Calculated properties

formula; symmetry; case; method; remark; result
δ-Al3Ni2; P-3m1; -; r2SCAN+rVV10; -; density of states within about 0.2 eV of the Fermi level 0.238 states/eV per atom
Cd8S6SeTe; R3m; uniaxial [0001] strain of +1%; PBEsol; without LO-TO splitting; highest zone-center phonon 289 cm⁻¹
Mn2Pd3Cu; P4/mmm; -; r²SCAN; doubtful: it relaxed to a cell whose proportions differ from the given one's by over 8%; magnetic moment 0.00 μB per atom
Ga2Br4ICl; Cm; -; rVV10; -; "shear modulus (Hill average) 9.65 GPa; Young's modulus (Hill average) 24.97 GPa; Poisson's ratio (Hill average) 0.294"